First-principles data

bare Cu(111) surface, reaction [C2H5S]* + Hf(NMe2)4 → NMe2* + [C2H5S]Hf(NMe2)3 (Hf(NMe2)4 = tetrakis(dimethylamido)hafnium) at a full inhibitor layer of ethanethiol (bound by EtSH → C2H5S* + ½ H2; 6.1 per nm²), less one molecule per cell,, slab cell with a surface area of 1.48 nm² / rev-vdW-DF2//r²SCAN+rVV10 (remark: not checked against measurements) / reaction energy (from the separated reactants to the separated products) 1.20 eV
reaction [Fe(H2O)6]²⁺ + C2O4²⁻ ⇌ [Fe(C2O4)(H2O)4] + 2 H2O in aqueous solution, ligand, in any protonation state: oxalate / r²SCAN-D4/SMD//B3LYP-D4 with no outer waters (remark: the same calculation in ωB97M-V/SMD missed its lab check; the method's mean absolute error on like measurements is 8.8 log units) / log10 of the binding constant at 25 °C 14.3
InGaZnO4 (space group P2/m), Mg on Zn's site next to Sn on In's site, Ga and Zn ordered in rows, charge +1, on the In site with 6 O at 2.17 to 2.23 Å, atom: Sn with 6 O at 2.08 to 2.13 Å, part of the defect / PBEsol ΔSCF on r²SCAN geometries (remark: such values missed their lab check, which had only other elements) / core-level Sn 3d binding-energy shift (relative to Sn on Ga's site at charge +1) -0.28 eV
tetragonal (P42/nmc) Hf0.5Zr0.5O2 with Nb on 12.5% of the cation sites and compensating vacancies on 3.12% of the cation sites, stress-free, one quasi-random Zr14Hf13Nb4O64 cell / HSE06 on r²SCAN+rVV10 geometries (remark: not checked against measurements; the tetragonal cell is distorted, and is tetragonal only on average) / theoretical band gap (counting any defect levels) 4.64 eV
the gas-phase reaction Ta(NEt)(OiPr)3 → Ta(NEt)(OiPr)2 + OiPr / PBE0-D3(BJ) / Ta-O distance to the leaving ligand in the reactant 1.897 Å / total Wiberg-Mayer bond order to the leaving ligand 0.93 / relaxed force constant of the bond that breaks 391 N/m / Bader charge on the leaving ligand in the reactant -0.61 e / electronic dissociation energy to unrelaxed fragments 504 kJ/mol
non-crystalline SiO2 carrying 4.1 OH per nm² of surface, C atom (in C12H33HfN4; bonded to 3 H and N; C-N 1.44 Å; one of 3 alike) of reacted Hf(NEtMe)4 (turned into C12H33HfN4 (with H from the slab, on O)), adsorption density 0.69 nm⁻² / r²SCAN ΔSCF on r²SCAN+rVV10 geometries (remark: not checked against measurements; one small patch, and a learned potential made the glass; the surface is metastable, as it has a lower form; other products may be lower) / core-level C 1s binding-energy shift (relative to C bonded to 3 H and N in gaseous Hf(NEtMe)4) -0.90 eV / initial-state part of the C 1s shift (relative to C bonded to 3 H and N in gaseous Hf(NEtMe)4) -0.23 eV / final-state (screening) part of the C 1s shift (relative to C bonded to 3 H and N in gaseous Hf(NEtMe)4) -0.67 eV
rutile TiO2 supercell (8 formula units) with 1 Al substituting for Ti and 1 F for O, (110) layer lattice-matched by strain to RuO2, lowest in energy of the arrangements tried, Cm space group, parent rutile cell axes with a ≤ b / r²SCAN+rVV10 (remark: this method missed its lab check; the cell is polar, so this may be a frozen ferroelectric's response; r2SCAN+rVV10 missed a lab check of how strain shifts anatase's soft mode; undoped rutile TiO2 comes out much too soft) / soft-mode frequency along a 65 cm-1 / soft-mode frequency along b 65 cm-1 / soft-mode frequency along c 65 cm-1 / soft-mode share of the ionic permittivity along a 0.22 / soft-mode share of the ionic permittivity along b 0.22 / soft-mode share of the ionic permittivity along c 0.11
(0001) surface of β-Si3N4 with 6.0 OH and 6.0 NH groups per square nanometre, reaction O-H* + Ru(EtCp)2 → O-Ru(EtCp)* + EtCpH (Ru(EtCp)2 = bis(ethylcyclopentadienyl)ruthenium) at a full inhibitor layer of bis(dimethylamino)dimethylsilane (bound by SiMe2(NMe2)2 + H* → SiC4H12N* + C2H7N; 2.0 per nm²), less one molecule per cell,, 1.50 nm² slab cell, gas phase at 10 Pa / transition-state theory on HSE06-D3(BJ)//r²SCAN+rVV10 (remark: not checked against measurements; from a constrained structure, not a true saddle; the slab has a lower form; with estimated vibrations) / Arrhenius activation energy of the reaction from the adsorbed state (250 °C) 1.48 eV / log10 of the rate constant of the reaction from the adsorbed state in s⁻¹ (250 °C) -1.1 / log10 of the reaction probability per collision (250 °C) -16.2